r2SCAN+rVV10 run on amorphous Si3N4 with 4.3×10¹⁴ cm⁻² NH2 and 4.3×10¹⁴ cm⁻² NH, reaction Ru(tmm)(CO)3 → Ru(tmm)(CO)2* + CO (Ru(tmm)(CO)3 = tricarbonyl(trimethylenemethane)ruthenium) at a full inhibitor layer of benzotriazole (bound by benzotriazole + NH2* → C6H4N3* + NH3; 3.4 per nm²), less one molecule per cell,, 1.16 nm² cell (remark: an unconfirmed saddle; one patch of a glass that a learned potential made; the slab has a lower form) finished: net Bader charge of the reacting N atom at the TS = -1.58 e, net Bader charge of the reacting Ru atom at the TS = 0.84 e, net Bader charge of the reacting C atom at the TS = 1.14 e